First-principles data

NaTlCu12Al16Th2O48 in Cmmm, no. 65, neutral vacant O site (Va(O)) / r²SCAN / total magnetic moment change ΔM upon vacancy formation 2 Bohr magnetons
Y5Cu2O4(OH)2Se2S2 in R-3m, element: Se / r2SCAN, initial state alone / average Se 3d5/2 binding energy in the initial-state approximation 53.19 eV / range of initial-state Se 3d5/2 binding energies across sites 0.00 eV
Ti2NS2 in R-3m, no. 166, (0001) slab / r²SCAN / γ_surf 0.05 J/m²
L12 HfPt3 in Pm-3m, (111) surface / RPBE / ΔE_C (RPBE) 3.11 eV
LiCuGa2S4 in I-42m / HSE06 / calculated minimum vertical gap between the valence and conduction bands 2.44 eV / calculated E_gap with SO coupling 2.44 eV
CsCo8Ni12N4 in P4/mmm, no. 123 / r²SCAN / calculated density 6.63 g/cm³ / ΔE vs. competing phases 123 meV atom⁻¹ / cohesive energy per atom 4.46 eV per atom / DOS(E_F) 0.75 per eV per atom
CoHPO3·H2O in Pmn21, no. 31 / r2SCAN+U+rVV10 / formation enthalpy -1.45 eV per atom
WMo4Si3 in I4/mcm, no. 140 / r²SCAN / calculated density 9.48 g/cm³ / ΔE vs. competing phases 4 meV atom⁻¹ / cohesive energy per atom 5.92 eV per atom / DOS(E_F) 0.51 per eV per atom